DFT results

With r²SCAN+rVV10, we obtain for a vacuum-separated HfO2 (112) slab containing 8 cation planes and constructed from the tetragonal structure (space group P42/nmc) (indexed on a 3.6 × 3.6 × 5.2 Å cell, with 3 NH3 taken up on each face per 36 Å² cell) (remark: not checked against measurements; the film left that phase as it relaxed, and what it became depends on the search) an effective coordination number (ECN) in cation layer 1 from the surface, top and bottom averaged of 6.4, an effective coordination number (ECN) in cation layer 2 from the surface, top and bottom averaged of 6.7, an effective coordination number (ECN) in cation layer 3 from the surface, top and bottom averaged of 6.8 and an effective coordination number (ECN) in cation layer 4 from the surface, top and bottom averaged of 6.8.
Calculations on a vacuum-separated ZrO2 (-111) slab containing 5 cation layers and constructed from the monoclinic structure (space group P21/c) (with 4 × (O replaced by 2 F) on each face per 44 Å² cell) with r²SCAN+rVV10 (remark: not checked against measurements) yield an effective coordination number (ECN) in cation layer 1 from the surface, top and bottom averaged of 6.5, an effective coordination number (ECN) in cation layer 2 from the surface, top and bottom averaged of 6.7 and an effective coordination number (ECN) in cation layer 3 from the surface, top and bottom averaged of 6.7.